First-principles data

harmonic transition-state theory on RPBE//rev-vdW-DF2 gives the conversion of adsorbed CH$_3$CH(CH$_3$)OH to adsorbed CH$_3$C(CH$_3$)OH plus adsorbed hydrogen on Ru(0001) covered beforehand by 1.3 DMPD per nm² (1.59 nm² cell, dmpd: 2,4-dimethylpentadienyl) (remark: any barrier to entering the layer is left out; may be too fast, as any rise to the separated fragments isn't counted) a log10 of the reactive sticking coefficient at 300 °C, neglecting site blocking by the layer of -15.3.
harmonic transition-state theory on optB88-vdW//rev-vdW-DF2 predicts that HCOOH* → CHOH* + O* on Mo(321) precovered with 3.6 N(CH$_3$)$_2$/nm² (surface cell area 1.11 nm²) (remark: the same calculation in rev-vdW-DF2 missed its lab check on clean surfaces' barriers; any barrier to entering the layer is left out) has a log10 of the reactive sticking coefficient at 300 °C, neglecting site blocking by the layer of 0.0.
harmonic transition-state theory on RPBE//rev-vdW-DF2 gives the reaction Rh(cod)(Cp)* → Rh(Cp)* + cod* on Rh(211) precovered with 7.3 CO per nm² (1.78 nm² cell, cod: 1,5-cyclooctadiene) (remark: the barrier may be far too high, as the path may not begin at the reactant's lowest pose; DFT didn't follow the whole path; may be too fast, as any rise to the separated fragments isn't counted) a log10 of the reactive sticking coefficient at 300 °C, neglecting site blocking by the layer of -38.1.
harmonic transition-state theory on RPBE//rev-vdW-DF2 gives the reaction Ir(C2H4)2(acac)* → Ir(C2H4)(acac)* + C2H4* on Ir(111) precovered with 5.6 NH per nm² (1.61 nm² cell, acac: acetylacetonate) (remark: the layer has a lower arrangement that the search missed; the layer rearranges into a higher form than its reference, and a lower one may exist; the search may have missed a lower arrangement of the layer; any barrier to entering the layer is left out; may be too fast, as any rise to the separated fragments isn't counted) a log10 of the reactive sticking coefficient at 300 °C, neglecting site blocking by the layer of -29.3.